Q: What does a mean-field microkinetic model on rev-vdW-DF2 (worse than guessing on published processes) give for thermal ALD of Co on Co(0001) from Co(acac)2, then HCOOH (doses: 10 Pa for 2 s then 100 Pa for 10 s, with 5 s purges, acac: acetylacetonate) (remark: this model missed its lab check; may miss an oxide, with no Hubbard U; the model has no sink for the precursor's carbon, so any that stays limits growth; saturation is unsure, as dense layers rebuild the surface; no growth of Co, with solid C favoured; that may be false, as this functional puts deposition too far uphill)?
A: The net growth per cycle (GPC) of Co at 100 °C is 0.00 atoms/nm² and the net growth per cycle (GPC) of Co at 200 °C is 0.00 atoms/nm².